wurtzite Al$_{0.67}$Sc$_{0.33}$N(0001) film sandwiched between two Pt(111) electrodes under short-circuit boundary conditions, 8 cation planes thick, ordered alloy with zigzag chains of the rarer cation, fcc Pt strained to fit the film, abrupt single-domain model, with 1/3 N removed for each outermost cation at its top interface, polarized away from the top interface
functional: LDA on r2SCAN+rVV10 geometries
remark: not checked against measurements
out-of-plane E-field in the film (negative if depolarizing): 3.0 MV/cm

the gas-phase dissociative electron attachment e⁻ + ReF6 → ReF5⁻ + F
functional: CCSD(T)//ωB97X-D3(BJ)
remark: not checked against measurements; some of this molecule's thresholds have a large triples correction
thermochemical reaction threshold ΔE(0 K): 0.44 eV

InGaZnO$_4$ (amorphous, low density, 4.75 g/cm³), O atom (bonded to 1 In, 1 Ga and 1 Zn; 2.50 Å from the defect) at an O vacancy (charge 0; the missing O was bonded to 2 In and 1 Ga; nearest metals Ga at 1.9 Å, In at 1.9 Å, In at 2.4 Å, Zn at 3.3 Å and Zn at 3.4 Å)
functional: r²SCAN
remark: such values missed their lab check; a learned potential made the glass; the structure isn't a minimum in HSE06
nuclear quadrupole coupling constant C_Q of ¹⁷O: 4.89 MHz
quadrupolar asymmetry: 0.59

amorphous Al$_2$O$_3$ with 7.2×10¹⁴ OH/cm², pyrrole adsorbed, lateral cell area 1.11 nm², under 10 Pa of gas
functional: transition-state theory on HSE06-D3(BJ)//r2SCAN+rVV10
remark: not checked against measurements; includes a surface proton's move; one patch of a glass that a learned potential made; the slab has a lower form
log10 of the equilibrium fractional coverage of the molecular (non-dissociated) precursor state at 250 °C, ignoring its reactions: -2.8

wurtzite indium nitride, Si$_\text{N}$ center
functional: r²SCAN
Q$_{Bader}$(Si), q = +4: 2.42 e

splitting of surface-bound HI into surface-bound H and I on (112)-oriented, Si-terminated tetragonal MoSi$_2$ predosed with oxygen to a surface density of 14.5 atoms/nm², slab cell with a surface area of 1.24 nm²
functional: RPBE//rev-vdW-DF2
remark: the surface itself rearranges; the layer has a lower arrangement that the search missed; may include a further rebuilding of the surface; the products may have a lower form, or attract
activation barrier for the back reaction starting from separately adsorbed products: 1.72 eV

ZrAu$_3$ (space group No. 59), orientation-averaged, single crystal, fully diffuse surfaces, a < b
functional: PBEsol + a Boltzmann size-effect model
remark: not checked against measurements; its bulk resistivity comes from a calculation that missed its lab check
electrical resistivity as a 5 nm thin film at 295 K: 44.3 μΩ-cm
electrical resistivity as a 10 nm thin film at 295 K: 36.2 μΩ-cm
electrical resistivity as a 20 nm thin film at 295 K: 32.1 μΩ-cm
electrical resistivity as a 50 nm thin film at 295 K: 29.8 μΩ-cm

α-cristobalite SiO$_2$(101) with single silanols (one OH per surface Si) at 4.9 per nm², reaction O-Hf(NEtMe)2(OH)* + H2O → O-Hf(NEtMe)(OH)2* + HNEtMe (co-reactant's ligand exchange; following O-H* + Hf(NEtMe)4 → O-Hf(NEtMe)3* + HNEtMe and then O-Hf(NEtMe)3* + H2O → O-Hf(NEtMe)2(OH)* + HNEtMe; the grafted Hf is bonded to one O and one OH of the surface), in-plane supercell area 1.63 nm²
functional: RPBE//r2SCAN+rVV10
remark: r2SCAN+rVV10 missed its lab check on barriers; a lower path may exist
E$_a$ (relative to the adsorbed state): 0.74 eV
transition state energy with respect to the isolated reactants: 0.30 eV
ΔE‡_rev (adsorbed products): 0.63 eV
overall kinetic barrier for reaction and desorption (largest cumulative climb between any state and a later one): 0.74 eV

a-SiO$_2$-coated a-InGaZnO$_4$, O atom (bonded to 1 H at 0.97 Å, 1 Zn at 2.21 Å and 2 In at 2.25 to 2.27 Å; bonded to the added H; 1.8 Å into the amorphous InGaZnO4 from the interface) at an O vacancy with added H (charge +2; spin moment 1 μB; 1.4 Å into the amorphous InGaZnO4 from the interface) in a stack
functional: r2SCAN ΔSCF on HSE06 geometries
remark: atoms' shifts narrowly missed their lab check; one small model of the interface; the mean of any spin-split line; includes a wider rearrangement of the stack; atoms move off their sites; the passivant doesn't stay bonded at the defect
O 1s BE shift (reference: mean peak position inside the amorphous InGaZnO$_4$, defect absent): 2.18 eV

outward diffusion of H at the Rh(100) surface, 1.7 H atoms/nm², from its most stable site 2.15 to 4.3 Å deep to that up to 2.15 Å deep
functional: rev-vdW-DF2
overall barrier height excluding zero-point energy: 0.46 eV
zero-point energy (ZPE) contribution to the activation barrier: 0.08 eV
attempt frequency ν$_0$ (T = 300 °C): 6.1e+12 s⁻¹

the reaction Ta(CH3C(CH2)CH3)I4* → TaI4* + CH3C(CH2)CH3* on Al-terminated Al3Ta(110)
functional: harmonic transition-state theory on optB88-vdW//rev-vdW-DF2
remark: the same calculation in rev-vdW-DF2 missed its lab check on barriers; close to its periodic image, so may depend on the cell's size
log10 k$_{fwd}$ (s⁻¹) at 200 °C: 10.7
log10 k$_{fwd}$ (s⁻¹) at 300 °C: 11.1
log10 k$_{fwd}$ (s⁻¹) at 400 °C: 11.4
log10 of the reverse rate constant in s⁻¹ at 300 °C, per site at unit coverages: -0.2

sinoite (disilicon dinitride oxide), (Al$_\text{Si}$ + V$_\text{O}$) complex, charge 0, spin 1/2, about C1 symmetry, nucleus: Si with 3 N at 1.71 Å, with the most spin
functional: HSE
remark: this charge is never the stable one; the isotropic part lacks core polarization
²⁹Si A-tensor principal component of least magnitude: -318 MHz
²⁹Si hyperfine parameter A$_2$ (principal values ordered by magnitude): -319 MHz
largest-magnitude principal value of the ²⁹Si hyperfine tensor: -430 MHz

the reaction Ni(iPr-dad)2* → Ni(iPr-dad)* + iPr-dad* on Si-terminated NiSi2(111), iPr-dad: 1,4-diisopropyl-1,4-diazabutadiene
functional: harmonic transition-state theory on RPBE//rev-vdW-DF2
remark: the path may rise further; only an estimate, as no saddle converged; the reactant is unbound in this method, so this means little
log10 k$_{fwd}$ (s⁻¹) at 200 °C: 2.4
log10 k$_{fwd}$ (s⁻¹) at 300 °C: 4.2
log10 k$_{fwd}$ (s⁻¹) at 400 °C: 5.4

interstitially incorporated Zr in amorphous Ru$_{50}$Ta$_{50}$, relaxed from the largest voids, site-averaged
functional: r²SCAN
remark: a learned potential made the glass
q$_{Bader}$(Zr) at the lowest-barrier saddle point: 1.26 e
QTAIM atomic volume of Zr at the saddle point of the hop with the smallest migration barrier: 14.0 Å3
local magnetic moment of Zr at the transition state of the lowest-barrier jump: 0.0 μB
d$_{NN}$(Zr) at the saddle point of the lowest-barrier hop: 2.55 Å

carbon (C) (space group No. 227), under isotropic tensile stress
functional: r²SCAN
E$_{strain}$ at 0.8% mean linear strain: 4.3 meV/atom
E$_{strain}$ at 2% mean linear strain: 26.7 meV/atom
E$_{strain}$ at 4% mean linear strain: 102.0 meV/atom
E$_{strain}$ at 6% mean linear strain: 218.2 meV/atom
E$_{strain}$ at 8% mean linear strain: 368.4 meV/atom
E$_{strain}$ at 10% mean linear strain: 546.7 meV/atom

m-phase HfO$_2$ (P21/c), Sn dopant at 6.25% of cation sites, non-charge-compensated O vacancies at 3.12% of O sites, zero external stress, random alloy modelled by one Hf$_{30}$Sn$_2$O$_{62}$ SQS
functional: r2SCAN+rVV10
effective coordination number of tin: 4.0
average length of bonds to Sn: 2.195 Å
effective coordination number of hafnium: 6.6
average length of bonds to Hf: 2.122 Å
effective coordination number of oxygen: 3.4
average length of bonds to O: 2.124 Å

wurtzite GaN doped with 16.7% B on the cation sites, (0001) film, +3% biaxial strain, one Ga$_{40}$B$_8$N$_{48}$ SQS
functional: r2SCAN+rVV10
remark: not checked against measurements
kt²: 3.1 %

bare (110)-oriented molybdenum surface, surface Mo atom (bonded to 10 Mo, and to O of the adsorbate; 0.2 Å above the adsorbate-free surface's top heavy atom; one of 3 alike) beside intact adsorbed Hf(OMe)4, θ = 0.89 nm⁻²
functional: r2SCAN on r2SCAN+rVV10 geometries
Bader charge on Mo in the ground state: 0.28 e
q$_{Bader}$(Mo) with the core hole (hole charge included): -0.16 e
initial-state Mo 3d5/2 CLS range over like atoms (max − min): 0.20 eV

Si dangling-bond defect of the Si_2O≡Si type near the interface of Al$_2$O$_3$ on Si(001), 0.6 Å into the Si from interface 2, the lower (001) face of Si against Al2O3, total charge 0, reaction: Si• + H2O → Si-OH + H
functional: HSE06 + transition-state theory with a kT/h prefactor
remark: one path at one site in one model; the molecule starts bonded to another atom; a route with other bond changes is lower; the released atom ends up bonded, not free; an end point may not be fully relaxed; not checked against measurements
decadic logarithm of the forward rate constant in 1/s, corrected for zero-point energy, at 125 °C: -5.4
decadic logarithm of the forward rate constant in 1/s, corrected for zero-point energy, at 400 °C: 2.3

diamond cubic silicon (space group No. 227), (N$_\text{Si}$ + Pt$_\text{Si}$) complex, charge 0, spin 1/2, about C1 symmetry, nucleus: Si with 3 Si at 2.35 to 2.36 Å and 1 Pt at 2.37 Å, 2.37 Å from the atom with the most spin
functional: HSE
remark: this charge is never the stable one; the isotropic part lacks core polarization
isotropic hyperfine constant a(²⁹Si): -145 MHz
²⁹Si dipolar hyperfine coupling T (A∥ = a$_{iso}$ + 2T): -19.9 MHz

[Co(C$_2$H$_3$O$_2$)(H$_2$O)$_5$]2+ (solvent: water), octahedral, singlet, ligand bound by 1 carboxyl O; ligand, in any protonation state: acetate
functional: B3LYP-D4/C-PCM with no outer waters
harmonic wavenumber of the highest-frequency mode: 3768 1/cm

dipolar dissociation (DD) channel e⁻ + BH$_2$Br → Br⁻ + [BH$_2$]⁺ + e⁻ (gas phase)
functional: ωB97M-V//ωB97X-D3(BJ)
remark: not checked against measurements
thermochemical reaction threshold ΔE(0 K): 9.47 eV

free pair of neutral argon and mercury atoms, lowest electronic state found, relative to the separated-atom limit
functional: scalar-relativistic PBE0
remark: not checked against measurements
V(r = 1.3 Å): 49.72 eV
V(r = 1.4 Å): 34.30 eV
V(r = 1.5 Å): 23.88 eV
V(r = 1.6 Å): 16.78 eV
V(r = 1.8 Å): 8.537 eV
V(r = 2 Å): 4.499 eV

free pair of neutral boron and silicon atoms, lowest electronic state found, relative to the separated-atom limit
functional: scalar-relativistic MP2
remark: not checked against measurements
V(r = 0.07 Å): 9135.2 eV
V(r = 0.1 Å): 5436.4 eV
V(r = 0.125 Å): 3821.1 eV
V(r = 0.15 Å): 2823.1 eV
V(r = 0.2 Å): 1717.2 eV
V(r = 0.25 Å): 1147.5 eV